When a Zn atom (neighbours O at 1.87, 1.90 and 1.93 Å; nearest metal In at 2.99 Å; 1.94 Å from the defect) at an O vacancy (charge +2; the missing O was bonded to 1 In and 3 Zn; nearest metals Zn at 1.9 Å, Zn at 2.1 Å, In at 2.6 Å, Zn at 2.9 Å and Ga at 3.3 Å) in amorphous InGaZnO4 (cooled at 270 K/ps) is calculated with HSE06 ΔSCF on r2SCAN geometries (remark: not checked against measurements; a learned potential made the glass; includes a lasting rearrangement of the glass; without the cell's charged background, about 0.2 eV higher per unit of positive charge), the Zn 2p core-level binding energy shift relative to the Zn average in the defect-free film is 0.48 eV.